First-principles data

Hg3(AsO4)I in Pc by DFT (r2SCAN) -> formation energy -0.7 eV per atom
Cs2Pd3Bi7 intermetallic in P6mm by DFT (r2SCAN) -> volume 36 Å³ per atom
FeHPO3 in Pmn21 by r²SCAN+U -> volume 13 Å³ per atom
zinc iron indium oxide (Zn2FeInO5) in P6_3/mmc by r²SCAN+U -> magnetisation with spins free to turn 0.00 T, net moment per magnetic atom with spins free to turn 0.00 μB
cobalt aluminum fluoride (Co2Al3F15) in P2 by r²SCAN+U -> largest atomic moment 3.12 μB, magnetisation 0.00 T, lead of parallel spins over the best other order -142 meV per magnetic atom
Os2Sb3AsTe2 in P-1 by r²SCAN+rVV10 -> net magnetic moment 0.0 μB per atom
Sr3Zn5 in Fdd2 by DFT (r2SCAN) -> density 4.33 g/cm³, cohesive energy 1.77 eV/atom, states at Fermi level 0.725 per eV per atom
magnesium aluminum boride (Mg2AlB2) in P-6m2 by DFT (r2SCAN) -> volume 13 Å³ per atom
Cs2CrI2Cl4 in I4/mmm by r²SCAN+U -> formation energy -1.5 eV per atom
strontium manganese oxide (SrMn2O4) in P-1 by r²SCAN+U+rVV10 -> density 4.72 g/cm³, energy above competing phases 37 meV/atom
CuAuO2 in P63/mmc by DFT (r2SCAN) -> volume 12 Å³ per atom
brownmillerite Sr2In2O5 in Ima2 by DFT (PBE) -> formation energy -2.1 eV per atom
cesium silver carbide (CsAgC2) in P4_2/mmc by r²SCAN+rVV10 -> density 3.81 g/cm³, energy above competing phases 406 meV/atom, cohesive energy 4.49 eV/atom
K2Au intermetallic in I4/mmm by DFT (PBE) -> volume 45 Å³ per atom
Sr2MoO5 in Cmcm, no spin by DFT (PBE) -> volume 17 Å³ per atom
MgAu2In intermetallic in Fm-3m by DFT (r2SCAN) -> net magnetic moment 0.0 μB per atom